Simulation summary

the pre-reactive complex of the abstraction IrH(CO)4 + CH3 → Ir(CO)4 + CH4 in the gas phase (2S+1 = 2) was studied in ωB97X-D3(BJ), where its iridium–hydrogen distance for the bond that the reaction cleaves equals 1.62 Å, its iridium-hydrogen bond order from Mayer analysis for the bond that the reaction breaks equals 0.76, its C–H separation for the bond created by the reaction equals 3.76 Å and its Mayer bond index of the C-H bond that the reaction creates equals 0.00.
Within scalar-relativistic r2SCAN, a pair of neutral Ti and Tl atoms in vacuum (head-on impact, CM-frame energies, lowest electronic state obtained) (remark: not checked against measurements) is found to have an internuclear separation at closest approach for E = 300 eV of 0.885 Å, an internuclear separation at closest approach for E = 1000 eV of 0.649 Å and an internuclear separation at closest approach for E = 3000 eV of 0.4616 Å.
substitutional Mo on the Ni site 0.7 Å below the Ni-terminated δ-Ni2Si(100) surface (axis convention b < a < c) was studied in RPBE on rescaled rev-vdW-DF2 geometries (remark: the same calculation in rev-vdW-DF2 missed its lab check on pure metals), where its segregation energy E_seg with respect to the same type of site at a depth of 3.8 Å (negative if this site is favoured) equals 0.55 eV.
B19 IrW was studied in HSE06 (remark: not checked against measurements), where its resistivity–mean free path product for transport along a, constant-λ approximation equals 7.12 ×10⁻¹⁶ Ω m², its ρλ along the b axis at constant λ equals 6.95 ×10⁻¹⁶ Ω m², its (ρ₀λ)_c, constant mean free path equals 9.85 ×10⁻¹⁶ Ω m² and its directionally averaged resistivity–mean free path product, constant-λ approximation equals 7.77 ×10⁻¹⁶ Ω m².